Simulation summary

monoclinic HfO2 (-111) surface after fluorination (18.3 × 10¹⁴ F atoms/cm²), surface F atom (bonded to 2 Hf; 0.3 Å below the adsorbate-free surface's top heavy atom; one of 2 alike) beside intact adsorbed MgCp2, 0.76 nm⁻² coverage; r²SCAN+rVV10 (remark: the surface is metastable, as it has a lower form; partly dissociated, with a bond stretched by over 18%; a bond of the surface opens); shortest F–Hf bond length: 1.94 Å; F-Hf bond length (max): 2.56 Å